Q: What does PBEsol give for orthorhombic Ga3NP2 (#25)?
A: The mean atomic volume is 16.8 Å³/atom.